α-cristobalite SiO2(101) with 4.9 single silanols per nm², etch step (*O)2SiF2 + HCl(g) + NH3(g) → (*O)SiClF2 + *OH + NH3(g) (HCl breaking the Si-O back bond, with NH3 as the proton's relay; once the site has reacted with 1 HF), 1.63 nm² cell; transition-state theory on HSE06-D3(BJ)//r2SCAN+rVV10 (remark: r2SCAN+rVV10 missed its lab check on barriers; a higher saddle may lie on the way; a proton is already shared or passed in the adsorbed state; the products lie above the transition state; the saddle covers only a later part of the step); base-10 logarithm of the first-order rate constant in s⁻¹ for reaction of the adsorbed reactant at 25 °C -10.4; base-10 logarithm of the first-order rate constant in s⁻¹ for reaction of the adsorbed reactant at 250 °C -0.5; base-10 logarithm of the first-order rate constant in s⁻¹ for reaction of the adsorbed reactant at 600 °C 4.7